RhIn2 [P-62m] by PET-OMAD-S (machine-learned potential) -> stiffness matrix element C44 43.27 GPa, VRH Poisson's ratio 0.379, polycrystalline longitudinal sound velocity 3.846 km s⁻¹, vt (polycrystal) 1.699 km s⁻¹, elastic-constant Debye temperature TD 215.3 K
rhombohedral NaLiMgCoF6 [R3] by r²SCAN -> stiffness matrix element C44 41.21 GPa, largest single-site spin moment (m_max) 2.695 μ_B, formation energy referenced to the R3 phases of Li2MgCoF6 and Na2MgCoF6 14.88 meV atom⁻¹, VRH Poisson's ratio 0.299, polycrystalline longitudinal sound velocity 6.151 km s⁻¹, vt (polycrystal) 3.294 km s⁻¹
CoNi3Cu3 [R3m] by SevenNet-0 (machine-learned potential) -> stiffness matrix element C44 38.18 GPa, VRH Poisson's ratio 0.369, polycrystalline longitudinal sound velocity 5.263 km s⁻¹, vt (polycrystal) 2.399 km s⁻¹, elastic-constant Debye temperature TD 359.9 K
trigonal HgZn2Se2Te [P3m1] by GGA-PBEsol -> stiffness matrix element C44 18.62 GPa, VRH Poisson's ratio 0.330, polycrystalline longitudinal sound velocity 3.545 km s⁻¹, vt (polycrystal) 1.787 km s⁻¹, elastic-constant Debye temperature TD 200.8 K